Simulation summary

formula; symmetry; case; method; result
ordered ZnS0.5Se0.5; P-4m2; biaxially strained by -1% in the (001) plane; PBEsol; cell volume per atom 20.5 Å^3/atom
CuAu-I Ga0.5Al0.5As; -; -; PET-OMAD-S (machine-learned potential); bulk modulus 65 GPa